First-principles data

formula	space group	system	method	remark	result
SnPtSe$_2$S$_2$	-	freestanding sheet	PBE0@PBE	-	electron affinity (EA) 4.15 eV
ordered Cd$_{0.75}$Hg$_{0.25}$Cl$_{1.25}$Br$_{0.75}$	Cm	freestanding sheet, 2 monolayers	HSE06@PBE	doubtful	ionisation energy 8.20 eV
HgIrO$_3$	Cmcm	-	DFT (PBE)	-	crystallographic density D$_x$ 10.86 g/cm3; mean nearest-neighbour (NN) spacing 2.103 Å; lattice parameter along the a axis 3.075 Å; unit-cell parameter b 11.91 Å; unit-cell parameter c 7.362 Å; average distance d$_{avg}$ from Hg to the 8 nearest atoms 2.769 Å
TiHfCN	R3m	(11-20)-oriented surface, 9.4 Å thick film	DFT (PBEsol)	-	workfunction 3.41 eV